Simulation summary

| Crystal | Symmetry | Theory | Remark | Result |
|---|---|---|---|---|
| SnZn<sub>2</sub>Te<sub>2</sub>Se<sub>2</sub> | P2 | r2SCAN | - | calculated VBM–CBM gap 0.19 eV |
| Pd3MgIn2 | P-3m1 | OFR2 | - | ΔH<sub>f</sub> -0.62 eV per atom |
| In<sub>3</sub>Co<sub>2</sub>Nb<sub>3</sub> | P-62m | PBEsol | - | net magnetic moment μ 0.23 μ_B/atom |
| SrGeBr | R-3m | LDA | doubtful: it includes the strain energy of another functional's geometry | ΔH<sub>f</sub> -1.44 eV per atom |
| CuAu<sub>6</sub> | P4/mmm | LDA | - | ΔH<sub>f</sub> 0.08 eV per atom |
| Sc<sub>2</sub>O<sub>2</sub>Se | P-3m1 | HSE06 | - | calculated smallest valence-to-conduction band gap at the same k-point 2.973 eV |
| Au<sub>5</sub>AgFr<sub>2</sub>S<sub>4</sub> | P-1 | r2SCAN | - | ΔH<sub>f</sub> -0.57 eV per atom |
| ZrRu2In | Fm-3m | TM | - | atomic volume 16.7 A^3/atom |